We ran WC on ordered BeTe0.75Se0.25 [Amm2] and found that its calculated band gap is 1.8 eV.